At the r2SCAN meta-GGA level, dilithium oxalate (space group P21/c, no. 14) shows a calculated band gap of 4.0 eV.